r²SCAN shifted to the HSE06 gap run on SrAuF4 in I4/mcm, #140 finished: direct optical absorption onset E_onset at 1 μm⁻¹ = 3.11 eV, calculated excess of the optical onset over the energy gap = 0.05 eV, direct optical absorption onset E_onset at 10 μm⁻¹ = 3.11 eV, direct-transition absorption coefficient α(589 nm) = 0.00 per μm, ideal solar conversion efficiency of a 0.5 micron thick PV cell without phonon-assisted absorption = 0.8 %
r²SCAN shifted to the HSE06 gap run on yttrium oxytungstate in P212121, #19 finished: direct optical absorption onset E_onset at 1 μm⁻¹ = 4.93 eV, calculated excess of the optical onset over the energy gap = 0.11 eV, direct optical absorption onset E_onset at 10 μm⁻¹ = 5.20 eV, direct-transition absorption coefficient α(589 nm) = 0.00 per μm, ideal solar conversion efficiency of a 0.5 micron thick PV cell without phonon-assisted absorption = 0.0 %
r²SCAN+rVV10 shifted to the HSE06 gap run on C11H14N2O2 in C2/c, #15 finished: direct optical absorption onset E_onset at 1 μm⁻¹ = 5.29 eV, calculated excess of the optical onset over the energy gap = 0.07 eV, direct optical absorption onset E_onset at 10 μm⁻¹ = 5.34 eV, direct-transition absorption coefficient α(589 nm) = 0.00 per μm, ideal solar conversion efficiency of a 0.5 micron thick PV cell without phonon-assisted absorption = 0.0 %
r²SCAN+rVV10 shifted to the HSE06 gap run on Cs3SbBr6 in P42/m finished: direct optical absorption onset E_onset at 1 μm⁻¹ = 3.73 eV, calculated excess of the optical onset over the energy gap = 0.16 eV, direct optical absorption onset E_onset at 10 μm⁻¹ = 3.79 eV, direct-transition absorption coefficient α(589 nm) = 0.00 per μm, ideal solar conversion efficiency of a 0.5 micron thick PV cell without phonon-assisted absorption = 0.5 %
r²SCAN+rVV10 shifted to the HSE06 gap run on C12H8Cl2N2O2Os in Pc, #7 finished: direct optical absorption onset E_onset at 1 μm⁻¹ = 3.07 eV, calculated excess of the optical onset over the energy gap = 0.05 eV, direct optical absorption onset E_onset at 10 μm⁻¹ = 3.28 eV, direct-transition absorption coefficient α(589 nm) = 0.00 per μm, ideal solar conversion efficiency of a 0.5 micron thick PV cell without phonon-assisted absorption = 2.8 %
r²SCAN+rVV10 shifted to the HSE06 gap run on ordered K1.5Na0.5TlBr3 in C2/m, #12 finished: direct optical absorption onset E_onset at 1 μm⁻¹ = 4.50 eV, calculated excess of the optical onset over the energy gap = 0.14 eV, direct optical absorption onset E_onset at 10 μm⁻¹ = 4.94 eV, direct-transition absorption coefficient α(589 nm) = 0.00 per μm, ideal solar conversion efficiency of a 0.5 micron thick PV cell without phonon-assisted absorption = 0.0 %
r²SCAN shifted to the HSE06 gap run on NaPtRhO4 in Imma, #74 finished: direct optical absorption onset E_onset at 1 μm⁻¹ = 2.93 eV, calculated excess of the optical onset over the energy gap = 0.09 eV, direct optical absorption onset E_onset at 10 μm⁻¹ = 3.18 eV, direct-transition absorption coefficient α(589 nm) = 0.00 per μm, ideal solar conversion efficiency of a 0.5 micron thick PV cell without phonon-assisted absorption = 5.4 %
r²SCAN+rVV10 shifted to the HSE06 gap run on Ba3LaInS6 in R-3c, #167 finished: direct optical absorption onset E_onset at 1 μm⁻¹ = 3.51 eV, calculated excess of the optical onset over the energy gap = 0.18 eV, direct optical absorption onset E_onset at 10 μm⁻¹ = 3.79 eV, direct-transition absorption coefficient α(589 nm) = 0.00 per μm, ideal solar conversion efficiency of a 0.5 micron thick PV cell without phonon-assisted absorption = 1.3 %
r²SCAN shifted to the HSE06 gap run on glaserite-type K3HoV2O8 (remark: 4f levels left out) finished: direct optical absorption onset E_onset at 1 μm⁻¹ = 5.10 eV, calculated excess of the optical onset over the energy gap = 0.12 eV, direct optical absorption onset E_onset at 10 μm⁻¹ = 5.39 eV, direct-transition absorption coefficient α(589 nm) = 0.00 per μm, ideal solar conversion efficiency of a 0.5 micron thick PV cell without phonon-assisted absorption = 0.0 %
r²SCAN+rVV10 shifted to the HSE06 gap run on SiOCl2 in P-1 finished: direct optical absorption onset E_onset at 1 μm⁻¹ = 7.62 eV, calculated excess of the optical onset over the energy gap = 0.48 eV, direct optical absorption onset E_onset at 10 μm⁻¹ = 8.34 eV, direct-transition absorption coefficient α(589 nm) = 0.00 per μm, ideal solar conversion efficiency of a 0.5 micron thick PV cell without phonon-assisted absorption = 0.0 %
r²SCAN+rVV10 shifted to the HSE06 gap run on Rb3SnS3 in C2/m finished: direct optical absorption onset E_onset at 1 μm⁻¹ = 3.14 eV, calculated excess of the optical onset over the energy gap = 0.03 eV, direct optical absorption onset E_onset at 10 μm⁻¹ = 3.38 eV, direct-transition absorption coefficient α(589 nm) = 0.00 per μm, ideal solar conversion efficiency of a 0.5 micron thick PV cell without phonon-assisted absorption = 3.1 %
r²SCAN+U+rVV10 shifted to the HSE06 gap run on K3Mn2Br2Cl5 in I4/mmm, #139 finished: direct optical absorption onset E_onset at 1 μm⁻¹ = 5.47 eV, calculated excess of the optical onset over the energy gap = 0.23 eV, direct optical absorption onset E_onset at 10 μm⁻¹ = 5.86 eV, direct-transition absorption coefficient α(589 nm) = 0.00 per μm, ideal solar conversion efficiency of a 0.5 micron thick PV cell without phonon-assisted absorption = 0.0 %
r²SCAN shifted to the HSE06 gap run on KCdAsF6 in P312, #149 finished: direct optical absorption onset E_onset at 1 μm⁻¹ = 5.67 eV, calculated excess of the optical onset over the energy gap = 0.03 eV, direct optical absorption onset E_onset at 10 μm⁻¹ = 5.67 eV, direct-transition absorption coefficient α(589 nm) = 0.00 per μm, ideal solar conversion efficiency of a 0.5 micron thick PV cell without phonon-assisted absorption = 0.0 %
r²SCAN+rVV10 shifted to the HSE06 gap run on C8H6BrIN2O3 in P-1, #2 finished: direct optical absorption onset E_onset at 1 μm⁻¹ = 2.91 eV, calculated excess of the optical onset over the energy gap = 0.09 eV, direct optical absorption onset E_onset at 10 μm⁻¹ = 2.99 eV, direct-transition absorption coefficient α(589 nm) = 0.00 per μm, ideal solar conversion efficiency of a 0.5 micron thick PV cell without phonon-assisted absorption = 5.7 %
r²SCAN+rVV10 shifted to the HSE06 gap run on C14H14N4S2 in P21/c finished: direct optical absorption onset E_onset at 1 μm⁻¹ = 3.25 eV, calculated excess of the optical onset over the energy gap = 0.50 eV, direct optical absorption onset E_onset at 10 μm⁻¹ = 3.68 eV, direct-transition absorption coefficient α(589 nm) = 0.00 per μm, ideal solar conversion efficiency of a 0.5 micron thick PV cell without phonon-assisted absorption = 2.7 %
r²SCAN+U shifted to the HSE06 gap run on LiCuMnCl4 in Imma, #74 finished: direct optical absorption onset E_onset at 1 μm⁻¹ = 3.98 eV, calculated excess of the optical onset over the energy gap = 0.18 eV, direct optical absorption onset E_onset at 10 μm⁻¹ = 4.62 eV, direct-transition absorption coefficient α(589 nm) = 0.00 per μm, ideal solar conversion efficiency of a 0.5 micron thick PV cell without phonon-assisted absorption = 0.0 %
r²SCAN+U shifted to the HSE06 gap run on Cu2CoF6 in Cc, #9 finished: direct optical absorption onset E_onset at 1 μm⁻¹ = 3.22 eV, calculated excess of the optical onset over the energy gap = 0.04 eV, direct optical absorption onset E_onset at 10 μm⁻¹ = 3.39 eV, direct-transition absorption coefficient α(589 nm) = 0.00 per μm, ideal solar conversion efficiency of a 0.5 micron thick PV cell without phonon-assisted absorption = 2.6 %
r²SCAN shifted to the HSE06 gap run on NaCd2PuO6 in R3, #146 finished: direct optical absorption onset E_onset at 1 μm⁻¹ = 3.01 eV, calculated excess of the optical onset over the energy gap = 0.16 eV, direct optical absorption onset E_onset at 10 μm⁻¹ = 3.21 eV, direct-transition absorption coefficient α(589 nm) = 0.00 per μm, ideal solar conversion efficiency of a 0.5 micron thick PV cell without phonon-assisted absorption = 4.2 %
r²SCAN+U shifted to the HSE06 gap run on KFe3(HAsO4)2(AsO4)2 in C2/c, #15 finished: direct optical absorption onset E_onset at 1 μm⁻¹ = 4.03 eV, calculated excess of the optical onset over the energy gap = 0.12 eV, direct optical absorption onset E_onset at 10 μm⁻¹ = 4.52 eV, direct-transition absorption coefficient α(589 nm) = 0.00 per μm, ideal solar conversion efficiency of a 0.5 micron thick PV cell without phonon-assisted absorption = 0.0 %
r²SCAN shifted to the HSE06 gap + spin-orbit coupling run on CsTlAg2Br4 in I222, #23 finished: direct optical absorption onset E_onset at 1 μm⁻¹ = 3.71 eV, calculated excess of the optical onset over the energy gap = 0.65 eV, direct optical absorption onset E_onset at 10 μm⁻¹ = 4.06 eV, direct-transition absorption coefficient α(589 nm) = 0.00 per μm, ideal solar conversion efficiency of a 0.5 micron thick PV cell without phonon-assisted absorption = 0.6 %
r²SCAN+rVV10 shifted to the HSE06 gap run on K2ThSb2O6 in P-3m1, #164 finished: direct optical absorption onset E_onset at 1 μm⁻¹ = 4.68 eV, calculated excess of the optical onset over the energy gap = 0.26 eV, direct optical absorption onset E_onset at 10 μm⁻¹ = 4.70 eV, direct-transition absorption coefficient α(589 nm) = 0.00 per μm, ideal solar conversion efficiency of a 0.5 micron thick PV cell without phonon-assisted absorption = 0.0 %
r²SCAN shifted to the HSE06 gap run on strontium sulfite in P21/m, #11 finished: direct optical absorption onset E_onset at 1 μm⁻¹ = 6.03 eV, calculated excess of the optical onset over the energy gap = 0.06 eV, direct optical absorption onset E_onset at 10 μm⁻¹ = 6.50 eV, direct-transition absorption coefficient α(589 nm) = 0.00 per μm, ideal solar conversion efficiency of a 0.5 micron thick PV cell without phonon-assisted absorption = 0.0 %
r²SCAN+U shifted to the HSE06 gap run on KFeAsF6 in C2 finished: direct optical absorption onset E_onset at 1 μm⁻¹ = 5.52 eV, calculated excess of the optical onset over the energy gap = 1.40 eV, direct optical absorption onset E_onset at 10 μm⁻¹ = 5.98 eV, direct-transition absorption coefficient α(589 nm) = 0.00 per μm, ideal solar conversion efficiency of a 0.5 micron thick PV cell without phonon-assisted absorption = 0.0 %
r²SCAN+rVV10 shifted to the HSE06 gap run on C9H14CuF3O3S in P-1, #2 finished: direct optical absorption onset E_onset at 1 μm⁻¹ = 5.68 eV, calculated excess of the optical onset over the energy gap = 0.07 eV, direct optical absorption onset E_onset at 10 μm⁻¹ = 5.72 eV, direct-transition absorption coefficient α(589 nm) = 0.00 per μm, ideal solar conversion efficiency of a 0.5 micron thick PV cell without phonon-assisted absorption = 0.0 %